Task: estimate the PBEsol result for Hf2GeSiO8 (P-4m2) (+1% biaxial strain in the (001) plane).
Answer: out-of-plane strain ε⊥ for the (001) orientation -1.006 %

Q: What does PBEsol+DMFT give for RuBaO3 (P63mc) (biaxially strained by -1.5% in the (10-10) plane)?
A: The maximum long-time d-shell magnetic moment in the paramagnetic phase is 0.797 μ_B, the largest instantaneous d-electron local moment is 1.645 μ_B and the quasiparticle mass renormalisation is 2.058.